{"compound": "Zn4Se3Te", "space_group": "Amm2", "system": "Bi substituting for Te, 1 in 4", "method": "r2SCAN+D4", "substitution energy E_sub [eV]": 2.3}